First-principles data

Formula  Symmetry  Method  Result
orthorhombic Ag3 Pd1 Sr2  Pmm2  r²SCAN  absorption cross section per unit volume of a small sphere in water from 400 to 700 nm 28 μm²/μm³; absorption cross section per unit volume of a small sphere in water from 700 to 1350 nm 9.0 μm²/μm³
zeta-V4C3  -  r²SCAN  unscreened plasma energy of the conduction electrons 2.72 eV; lowest unscreened intraband plasma energy over electric-field directions 2.04 eV; ħω of the lowest plasmon 12.84 eV; plasmonic figure of merit −ε′/ε″ at 633 nm 0.05; solar absorptance of an opaque sample 39 %; light transmittance τ_v of a 10 nm layer 19 %
lithium tungstate(IV)  -  r²SCAN  band-gap shift per unit pressure 27.4 meV/GPa; theoretical slope of E_g versus the natural logarithm of volume -2.16 eV; theoretical a_V (lowest direct gap) -2.38 eV; bulk modulus (K) 78.8 GPa
LiEuGe2  Pnma  r²SCAN  d_NN(Ge–Ge) 2.49 Å; nearest-neighbour Li–Ge distance 2.65 Å; nearest-neighbour Eu–Ge distance 3.13 Å
SrZrNi2As2  P63/mmc  r²SCAN  ΔH_f -0.95 eV atom⁻¹
orthorhombic Fe6 Pd1 Pt1  Cmmm  r²SCAN  volume 13.0 Å³ per atom
triclinic C5H6ClNO5  P-1  r²SCAN+rVV10  conduction-band density-of-states effective mass 4.8 mₑ; effective density of states at the conduction band edge at room temperature 2.7e+20 per cm³; energy difference between the first and second conduction bands 0.10 eV; effective mass of a hole (m*_h) 3.8 mₑ; hole density-of-states effective mass 8.0 mₑ; N_V (300 K) 5.7e+20 per cm³
Ag2Te2O5  Ima2  r²SCAN+rVV10 shifted to the HSE06 gap  refractive index n along [100] at λ = 589 nm 2.43; RI at 589 nm (along b) 2.32; refractive index n in the crystallographic c direction at λ = 589 nm 2.24